DFT results

| Crystal | Symmetry | Case | Method | Remark | Result |
|---|---|---|---|---|---|
| Zn2AgCa2 | Immm, orthorhombic | - | DFT-r2SCAN | without LO-TO splitting | highest phonon wavenumber at q = 0 (without LO–TO splitting) 200 cm⁻¹ |
| Fr2CuAgS4 | Amm2 | - | DFT-HSE06 | - | mean atomic volume 39 Å3/atom |
| ordered Ba0.5Ca0.5AgAs0.5P0.5 | C2/m, monoclinic | - | DFT-HSE06 | - | mean atomic volume 24 Å3/atom |
| In2Sb2S3Se3 | R3m | +2% biaxial strain in the (0001) plane | rVV10 | - | calculated Eg 0.7 eV |
| Pb2ZrSrO7 | C2, monoclinic | - | SevenNet-l3i5 (machine-learned potential) | - | formation energy from the elements -1.9 eV/atom |
| NbCrSr2O6 | C2/m, monoclinic | +3% uniaxial strain along [010], other dimensions held | DFT-HSE06 | not the ground state; without LO-TO splitting | highest phonon wavenumber at q = 0 (without LO–TO splitting) 829 cm⁻¹ |
| WTiZr | Imma, orthorhombic | - | PET-OMat-S (machine-learned potential) | - | formation energy from the elements 0.0 eV/atom |
| Cu2CdSiSe4 | I-42m | - | PBEsol+U+SOC | - | calculated lowest direct bandgap 0.787 eV |